Simulation summary

At the r2SCAN meta-GGA level, the neutral F vacancy (VF) in K2PdF4 [#123] (28-atom simulation cell) shows a total magnetic moment per cell of 1 μ_B and a maximum local spin moment of 0.598 μ_B.

At the HSE06 hybrid DFT level, Sr4Ir2O9 [#164] shows a calculated energy band gap of 0.00 eV.

At the DFT-LDA level, Sc5Sb4S(1 1 0) surface [#139] (11.4 Å thick film) (remark: doubtful: it includes the strain energy of another functional's geometry) shows a surface energy per unit area of 0.64 J/m².

According to optB88-vdW, In2Al2P3As [Cm] has a calculated energy band gap of 1.06 eV.